Simulation summary

Au2RbCs (space group Fm-3m), carriers: electrons by full matrix elements in PBEsol, on HSE06's bands -> μ_n computed using full matrix elements 120 cm2/V·s
KNbSe2 (space group P63/mmc) by full matrix elements in PBEsol, on HSE06's bands -> μ_n computed using full matrix elements 45 cm2/V·s
spinel cadmium orthosilicate, carriers: electrons by full matrix elements in PBEsol, on HSE06's bands -> μ_n computed using full matrix elements 160 cm2/V·s
CdNa2SiO4 (space group I-42m) by full matrix elements in PBEsol, on HSE06's bands -> μ_n computed using full matrix elements 69 cm2/V·s